Calculated properties

Compound	Symmetry	Method	Formation energy from the elements [eV atom⁻¹]	experiment
γ-CuI	F-43m	MS2	-0.03	formation enthalpy -67.8 kJ/mol (298.15 K)
full-Heusler LiPd$_2$Ge	-	BEEF-vdW	-0.57	-
tetragonal BaC$_2$	-	optB88-vdW	-0.09	formation enthalpy -17.7 kcal/mol (298 K)
B1 ZrC	-	MS2	-0.92	formation enthalpy -196.6 kJ/mol (B1, 298 K)